compound  symmetry  system  functional  remark  result
theta-Al2Cu  I4/mcm  -1.2% biaxial strain in the (100) plane  BEEF-vdW  -  density of electronic states g(E) within roughly 0.2 eV on either side of the Fermi level 0.326 states/eV per atom
tetragonal Ag2InSbSe4  I-4m2  (001)-plane biaxial strain: +0.5%  GGA-PBEsol  -  density of electronic states g(E) within roughly 0.2 eV on either side of the Fermi level 0.272 states/eV per atom; energy relative to the unstrained structure 0.490 meV per atom; mean in-plane stress (negative in compression) 0.749 GPa
orthorhombic WCuAl  Imma  -  HSE  -  density of electronic states g(E) within roughly 0.2 eV on either side of the Fermi level 0.183 states/eV per atom; polycrystalline shear modulus in the Voigt-Reuss-Hill approximation 131.8 GPa; VRH-averaged elastic modulus E 328.3 GPa; Poisson's ratio (Voigt–Reuss–Hill average) 0.246; speed of sound (longitudinal, polycrystalline) 5.865 km/s; transverse wave speed cT in a polycrystalline solid 3.405 km/s
Hf4ZnGaN2  P-6m2  -  LDA  -  density of electronic states g(E) within roughly 0.2 eV on either side of the Fermi level 0.309 states/eV per atom
orthorhombic BaAu  Pnma  -  AM05  -  density of electronic states g(E) within roughly 0.2 eV on either side of the Fermi level 0.630 states/eV per atom
rhombohedral Pt2Au3  R-3m  at 8 GPa  SCAN  -  density of electronic states g(E) within roughly 0.2 eV on either side of the Fermi level 0.425 states/eV per atom
orthorhombic TaCoNi  Cmcm  -  r²SCAN  -  density of electronic states g(E) within roughly 0.2 eV on either side of the Fermi level 0.716 states/eV per atom; polycrystalline shear modulus in the Voigt-Reuss-Hill approximation 94.83 GPa; VRH-averaged elastic modulus E 252.6 GPa; Poisson's ratio (Voigt–Reuss–Hill average) 0.332; speed of sound (longitudinal, polycrystalline) 5.386 km/s; transverse wave speed cT in a polycrystalline solid 2.703 km/s
orthorhombic Au2Ag6Bi  Immm  -  r2SCAN-L  doubtful: the k-mesh, or the interpolation on it, may be too coarse  density of electronic states g(E) within roughly 0.2 eV on either side of the Fermi level 0.259 states/eV per atom
cubic TiAgZn2  Fm-3m  -  WC  -  density of electronic states g(E) within roughly 0.2 eV on either side of the Fermi level 0.624 states/eV per atom; avg. Fermi velocity vF 3.364 10⁵ m/s
rhombohedral Ti2IrGa3  R-3m  -  HSEsol  -  density of electronic states g(E) within roughly 0.2 eV on either side of the Fermi level 0.412 states/eV per atom
tetragonal TaRh  P4/nmm  -  optB88-vdW  -  density of electronic states g(E) within roughly 0.2 eV on either side of the Fermi level 0.886 states/eV per atom; avg. Fermi velocity vF 3.841 10⁵ m/s
hexagonal Na4SrCS  P-6m2  -  r²SCAN  -  density of electronic states g(E) within roughly 0.2 eV on either side of the Fermi level 0.192 states/eV per atom